First-principles data

## LaSn in Pm-3m
WC results
average volume per atom: 30.2 Å³/atom

## Zr3TaMo8 in R3m
SevenNet-0 (machine-learned potential) results
average volume per atom: 18.2 Å³/atom

## CdZn4S2Se3 in R3m, -2.4% biaxial strain in the (0001) plane
r2SCAN results
average volume per atom: 21.9 Å³/atom

## HfFeBC in P4/nmm
MACE-MPA-0 (machine-learned potential) results
remark: not the ground state
average volume per atom: 10.5 Å³/atom